Calculated properties

Task: estimate the binary-encounter-Bethe (BEB) theory on Hartree-Fock orbitals with an ωB97M-V threshold result for gaseous GaEt3 (name: triethylgallium (TEGa)) (remark: this method missed its lab check).
Answer: σ_max (total electron-impact ionization) 20.3 Å²

Task: estimate the binary-encounter-Bethe (BEB) theory on G0W0 levels//ωB97X-D3(BJ) result for gaseous W(CO)5(CNMe) (name: pentacarbonyl(methyl isocyanide)tungsten) (remark: not checked against measurements).
Answer: σ_max (total electron-impact ionization) 28.7 Å² and electron kinetic energy at the ionisation cross-section peak (E_peak) 82 eV

Q: What does binary-encounter-Bethe (BEB) theory on G0W0 levels//ωB97X-D3(BJ) give for gaseous SO2I2 (name: diiododioxosulfur) (remark: this method missed its lab check)?
A: The σ_max (total electron-impact ionization) is 15.6 Å².

Q: What does binary-encounter-Bethe (BEB) theory on G0W0 levels//ωB97X-D3(BJ) give for gaseous SnHEt (name: ethylhydridotin) (remark: this method missed its lab check)?
A: The σ_max (total electron-impact ionization) is 11.6 Å².

Task: estimate the binary-encounter-Bethe (BEB) theory on Hartree-Fock orbitals with an ωB97M-V threshold result for gaseous Zn(NHMe) (name: (methylamido)zinc) (remark: this method missed its lab check; its ionization threshold is unsure).
Answer: σ_max (total electron-impact ionization) 8.50 Å²

Task: estimate the binary-encounter-Bethe (BEB) theory on Hartree-Fock orbitals with an ωB97M-V threshold result for gaseous GeCp(OH) (name: (cyclopentadienyl)(hydroxo)germanium) (remark: this method missed its lab check).
Answer: σ_max (total electron-impact ionization) 16.0 Å²